DFT results

Task: estimate the r²SCAN result for the (100) surface of Mg14Ag13 (space group Pm-3m).
Answer: surface energy σ 1.06 J m-2

Q: What does evGW0 give for wurtsalt N₂ZnZr?
A: The theoretical Eg is 3.27 eV.